{"formula": "e + W(OH)3 → OH + W(OH)2+ + 2e (dissociative ionization, gas phase)", "xc": "r2SCAN-D4//ωB97X-D3(BJ)", "remark": "not checked against measurements; a ground state's spin is unsure", "thermodynamic energy threshold E_thr at 0 K [eV]": 11.23}
{"formula": "Co substituting for Si at the Σ5 (310)[001] symmetric tilt grain boundary in fluorite CoSi2", "case": "1.12 solute atoms per nm²", "xc": "PBEsol + Landauer transport", "remark": "the same calculation in r2SCAN missed its lab check on pure metals' clean boundaries; a lower structure may exist; may not be converged", "solute-induced increase in specific grain boundary resistance [fΩ m²]": 0.030, "specific resistance (resistance × area) [fΩ m²]": 2.25, "mean electron reflectivity [%]": 64.6, "Landauer conductance divided by cross-sectional area [×10¹⁵ S/m²]": 0.2864}
{"formula": "InGaZnO4 (R3m) with Hf on 25% of the In sites (3.1×10²¹ cm⁻³)", "case": "crystal with Ga and Zn in separate layers, periodic array of neutral dopants, at the undoped r2SCAN lattice, no spin-orbit coupling", "xc": "LAK on r2SCAN geometries", "remark": "not checked against measurements", "free-electron density normalized to the dopant density (n/N_dop)": 1}
{"formula": "O vacancy in the vicinity of the a-In3GaZn2O8/a-HfO2 interface", "case": "3.4 Å into the amorphous HfO2 from interface 1, at a site bonded to 3 Hf, Fermi level at the VBM of amorphous In3GaZn2O8, against O2 molecules", "xc": "HSE06", "remark": "one site in one model; not converged with the cell's size; not checked against measurements", "E_form(q = +1) [eV]": 2.82}
{"formula": "gaseous Bi(NH2)2", "case": "name: diamidobismuth", "xc": "ωB97M-V//ωB97X-D3(BJ)", "remark": "not checked against measurements", "vertical ionization potential [eV]": 6.98, "ionization energy (adiabatic) [eV]": 6.59, "vertical electron affinity [eV]": 0.61, "EA_ad [eV]": 1.15, "E(neutral) − E(anion) at the anion's equilibrium geometry [eV]": 1.30}
{"formula": "amorphous In-Zn mixed oxide with a molar In-to-Zn ratio of 5:1", "case": "In atom (bonded to 6 O; 3.91 Å from the defect) (the lower in coupling of 2 such) at an O vacancy holding two H (charge 0; as two H on metals; the missing O was bonded to 4 In and 1 Zn; nearest metals Zn at 1.7 Å, In at 2.4 Å, In at 2.6 Å, In at 2.7 Å and In at 2.7 Å)", "xc": "LAK on r2SCAN geometries", "remark": "such values missed their lab check, which had only other elements; a learned potential made the glass", "¹¹⁵In C_Q [MHz]": -236}
{"formula": "reaction HMe-amd* → Me-amd* + H* on Al/Ir-terminated IrAl(110)", "case": "HMe-amd: N,N'-dimethylacetamidine, Me-amd: N,N'-dimethylacetamidinate", "xc": "RPBE//rev-vdW-DF2", "remark": "not checked against measurements", "reaction energy at infinite separation of the adsorbed species [eV]": -0.70}
{"formula": "ferroelectric orthorhombic HfO2", "case": "nearest-neighbor H_i–C_O pair, charge -1, at a 4-fold site of O, C1 symmetry, atom: the defect's C, with 1 H, 4 Hf and 3 O as neighbours", "xc": "r²SCAN", "on-site force constant along the stiffest axis (all other atoms fixed) [eV/Å²]": 47.2, "on-site force constant along the intermediate principal axis (all other atoms fixed) [eV/Å²]": 23.1, "self-force constant along the softest principal axis with the rest of the lattice frozen [eV/Å²]": 15.5}
{"formula": "H at an interstitial site in amorphous InGaZnO4 formed by cooling at 270 K/ps", "xc": "HSE06 (relaxed in HSE06)", "remark": "a learned potential made the glass; probably too shallow; leaves out levels buried in the valence band", "standard deviation over sites of the occupied Kohn-Sham level of H, charge -1 [eV]": 0.20}
{"formula": "HF2⁻ attack on Zn(OH)(H2O)2–OZn(OH)(H2O)2 with Zn–O bond rupture in water (molecular model of indium, gallium, zinc or tin oxides such as IGZO or ITO)", "case": "3 further explicit waters, etchant at 1 mol/L, a path on which the metal first binds the new group", "xc": "LC-ωPBE-D3(BJ)/SMD//B3LYP-D4", "remark": "this method missed its lab check; the change with temperature is unreliable; the metal has fewer neighbors than in many solids, so may react far more easily than its film; the metal may hold too few waters; ωB97M-V's barriers on metals are below measured ones; forms with a further bridge, which can be much lower, were left out", "base-10 logarithm of the per-bond Eyring rate in s⁻¹ at 80 °C and an etchant concentration of 1 mol L⁻¹": 5.8}
{"formula": "MoP", "sg": "No. 187", "case": "free-standing (0001) slab, 1.11 nm thick,, 7 atomic layers, both faces Mo-terminated, with 5.5 N atoms/nm² adsorbed in an ordered layer on the top face", "xc": "PBEsol on rescaled r2SCAN geometries", "remark": "not checked against measurements", "adsorption energy per N atom relative to ½ N2 (negative = bound, no ZPE) [eV]": -2.13}
{"formula": "reaction Ir(MeCp)(cod)* → Ir(cod)* + (MeCp)* on Ir(211)", "case": "cod: 1,5-cyclooctadiene", "xc": "optB88-vdW//rev-vdW-DF2", "remark": "this method puts whole depositions too far uphill", "reaction energy at infinite separation of the adsorbed species [eV]": -1.60}
{"formula": "ML NbOCl2 (structure type: NbOI2)", "case": "at -2% strain along the halogen-bridged axis with the other axis held, relaxed from a polar start", "xc": "r²SCAN", "remark": "not checked against measurements", "absolute VBM position (referenced to the vacuum above) [eV]": -6.265, "conduction band minimum relative to the top vacuum level [eV]": -5.140}
{"formula": "Rh(001)/P4mm-PbTiO3(001)/Rh(001) junction in short circuit", "case": "17 cation planes thick, ending in TiO2, fcc Rh strained to fit the film, abrupt single-domain model", "xc": "r2SCAN+rVV10", "remark": "not checked against measurements; carriers spilled into the film in r2SCAN+rVV10, so barriers and fields reflect a pinned band edge, not the interface", "normalized out-of-plane polarization P/P_bulk in the middle of the film [%]": 81}
{"formula": "N,N'-dimethylacetamidine adsorbed on hydroxylated α-Al2O3(0001), with 15.3 bridging OH per nm²", "case": "coverage 0.73 per nm², intact", "xc": "HSE06-D3//r2SCAN+rVV10", "remark": "not checked against measurements", "adsorption energy, negative when adsorption is favourable [eV]": -0.95}
{"formula": "C-type Sc2O3", "case": "Y_Sc, on the 24d site with 6 O neighbours at a mean 2.12 Å, with the pure elements as reservoirs", "xc": "r2SCAN with HSE06 band edges", "remark": "not checked against measurements", "formation energy (EF = Eg/2) [eV]": 0.33, "ground-state defect charge for EF − EV = Eg/2 [e]": 0.00}
{"formula": "t-phase Hf0.5Zr0.5O2 (P42/nmc) with 3.12% Pb (cation-site basis) and 1.56% compensating O vacancies (O-site basis)", "case": "stress-free, one quasi-random Zr16Hf15PbO63 cell", "xc": "PBEsol", "remark": "the same calculation in r2SCAN+rVV10 missed its lab check; the tetragonal cell has distorted in this method", "relative energy with respect to the ferroelectric Pca2_1 phase [meV per formula unit]": 42.5}
{"formula": "the gas-phase dissociative electron attachment e⁻ + SbBr2(NH2) → SbBr(NH2) + Br⁻", "xc": "PBE0-D3(BJ)//ωB97X-D3(BJ)", "remark": "not checked against measurements", "thermodynamic energy threshold E_thr at 0 K [eV]": -0.36}
{"formula": "4H-SiC (P63mc) with P on 2.78% of the C sites (1.3×10²¹ cm⁻³)", "case": "periodic array of neutral dopants, site beside 4 Si (hexagonal), at the undoped r2SCAN lattice, site symmetry 3m, no spin-orbit coupling", "xc": "r²SCAN", "remark": "the same calculation in HSE06 missed its lab check; another form is close in energy, and other methods may prefer it", "rigid-band electron optical effective mass of the undoped host at equal carrier density [m₀]": 0.443, "rigid-band unscreened plasma energy of the pristine host at equal electron density [eV]": 2.04}
{"formula": "amorphous In-Ga mixed oxide with a molar In-to-Ga ratio of 1:5", "case": "O atom (bonded to 1 In and 2 Ga; 1.58 Å from the defect) at interstitial H (charge -1; as a hydroxyl; nearest metals Ga at 2.3 Å, Ga at 2.4 Å, In at 2.6 Å, Ga at 2.8 Å and Ga at 3.0 Å)", "xc": "r²SCAN", "remark": "not checked against measurements; a learned potential made the glass; metals trap two of the electrons, and in HSE06 such forms are almost never as stable as charge +1; without the cell's charged background, about 0.2 eV higher per unit of positive charge; with the core hole its sign may differ", "initial-state ΔBE(O 1s) vs. the O mean in the defect-free film [eV]": -0.52, "change in the atom's initial-state O 1s binding energy on introducing the defect [eV]": -1.14}
{"formula": "ethylenediamine-mediated aqueous Si–N bond hydrolysis in the Si(OH)3-NH2 cluster model of SiN_x", "case": "3 further explicit waters, etchant at 1 mol/L, associative path", "xc": "ωB97M-V/SMD//B3LYP-D4", "remark": "this method missed its lab check; ωB97M-V's Si-N barriers are far below those from measured etch rates", "gas-phase electronic contribution to the activation free energy at 25 °C [kJ/mol]": -34.2, "ΔΔG‡_solv (continuum model, 25 °C) [kJ/mol]": 12.9, "zero-point vibrational energy (ZPVE) contribution to the Gibbs energy of activation at 25 °C [kJ/mol]": 13.3, "thermal enthalpy part of the Gibbs energy barrier at 25 °C [kJ/mol]": -1.2, "−TΔ‡S (25 °C) [kJ/mol]": 51.1}
{"formula": "amorphous In-Ga-Zn oxide (In:Ga:Zn = 3:1:1)", "case": "O atom (neighbours In at 2.01 Å (which has 5 O), In at 2.07 Å (5 O), In at 2.08 Å (6 O); 2.83 Å from the defect) at an O vacancy (charge 0; the missing O was bonded to 3 In; nearest metals In at 1.7 Å, In at 1.8 Å, In at 2.2 Å, In at 3.2 Å and Ga at 3.6 Å)", "xc": "r²SCAN", "remark": "such values missed their lab check; a learned potential made the glass", "C_Q(¹⁷O) [MHz]": 4.51, "quadrupolar asymmetry parameter ηQ": 0.76}
{"formula": "gas-phase dissociative ionization e⁻ + Si(NH2)(OMe)2 → Si(OMe)2⁺ + NH2 + 2 e⁻", "xc": "CCSD(T)//ωB97X-D3(BJ)", "remark": "not checked against measurements", "thermodynamic energy threshold E_thr at 0 K [eV]": 11.01}
{"formula": "gas-phase reaction MoCl(OiPr)4 → MoCl(OiPr)3 + OiPr", "xc": "a collision-limit estimate on PBE0-D3(BJ)", "remark": "not checked against measurements", "log10(k∞,max/s⁻¹) at 200 °C": -9.4, "log10(k∞,max/s⁻¹) at 300 °C": -4.2, "log10(k∞,max/s⁻¹) at 400 °C": -0.6}
{"formula": "beta-Ga2O3", "sg": "No. 12", "case": "nearest-neighbor Ga_i–C_O pair, charge +3, on the Ga site with 4 O at 1.84 to 1.87 Å and the O site with 3 Ga at 1.84 to 1.94 Å", "xc": "r²SCAN", "Bader charge on a single Ga atom at 3.9 Å from the defect centre [e]": 1.92, "Bader charge on a single O atom at 4.4 Å from the defect centre [e]": -1.30}
{"formula": "wurtzite-structure ZnO with 25% of its cation sites occupied by Be", "case": "(0001) film at -2% biaxial strain, one quasi-random Zn36Be12O48 cell", "xc": "r²SCAN", "remark": "not checked against measurements", "static k value perpendicular to the c-axis at fixed strain": 8.12, "static k value along c at fixed strain": 9.85}
{"formula": "Ru(0001), with a full layer of H in fcc hollows", "case": "reaction BuSH → SH* + C4H9* (BuSH = butanethiol), 1.01 nm² cell, gas at 10 Pa", "xc": "transition-state theory on optB88-vdW//r2SCAN+rVV10", "remark": "r2SCAN+rVV10 missed its lab check on sticking probabilities; with estimated vibrations", "log10 of the first-order rate constant for reaction of the adsorbed species, in s⁻¹, at 250 °C": -3.7}
{"formula": "amorphous In-Zn mixed oxide with a molar In-to-Zn ratio of 1:1", "case": "Zn atom (bonded to 4 O at 1.93 to 2.02 Å) (the higher in coupling of 2 such), defect-free, quenched sample 1", "xc": "HSE06 on r2SCAN geometries", "remark": "such values missed their lab check; a learned potential made the glass", "⁶⁷Zn quadrupole coupling C_Q (eQV_zz/h) [MHz]": 16.3}
{"formula": "dissociation of Al(N(CH3)2)(CH3)2* into Al(CH3)2* and N(CH3)2* on Al-terminated Al3Ti(110)", "xc": "optB88-vdW//rev-vdW-DF2", "remark": "the same calculation in rev-vdW-DF2 missed its lab check; only an estimate, as no saddle converged; further bonds break past the saddle", "activation energy from the adsorbed reactant [eV]": 0.70, "energy of the activated complex relative to the reactant in the gas phase [eV]": -0.98}
{"formula": "methylated amorphous SiO2 (a model of SiOCH), with 2.8 Si-CH3 and 1.4 OH per nm²", "case": "RuO4 adsorbed on a full inhibitor layer of pivalic acid (bound by tBuCOOH + OH* → C5H9O2* + H2O; 0.7 per nm²), 1.45 nm² cell", "xc": "r2SCAN+rVV10", "remark": "one patch of a glass that a learned potential made; the slab may have a lower form", "shortest adsorbate–surface Ru–O distance (Ru of the adsorbate, O of the surface) [angstrom]": 3.28, "precursor Ru height above the top non-hydrogen atom of the undisturbed layer [angstrom]": -3.2, "net molecular charge in the adsorbed state (Bader partitioning) [e]": -0.05}
{"formula": "gaseous Ti(OtBu)2", "case": "name: bis(tert-butoxo)titanium", "xc": "binary-encounter-Bethe (BEB) theory on Hartree-Fock orbitals with an ωB97M-V threshold", "remark": "not checked against measurements; Hartree-Fock's electronic state may differ from DFT's", "maximum total electron ionization cross section σ_max [Å²]": 27.4, "peak position of the electron-impact ionization cross section [eV]": 79}
{"formula": "clean NiAl(110)", "case": "Si atom (in Cl5Si2; bonded to 3 Cl and Si) of reacted Si2Cl6 (split into Cl5Si2 (on Ni) and Cl (on Al and Ni)), coverage 1.08 per nm²", "xc": "RPBE ΔSCF on r2SCAN+rVV10 geometries", "remark": "its lab check passed, but had no case like this; other products may be lower", "EB(Si 2p3/2) (EF = 0, calibrated to one experimental line) [eV]": 102.09}